Computed values

Measurements on bulk ZrNi2Sn (Heusler, Fm-3m) find a band gap of 0 eV (a metal, no gap). At the BEEF-vdW level, the L21 ZrNi₂Sn(110) surface (11.0-Å-thick slab) shows a calculated band gap of 0.00 eV. According to r2SCAN+rVV10, LiRaFeF₆ (space group P312) has a calculated band gap of 2.86 eV.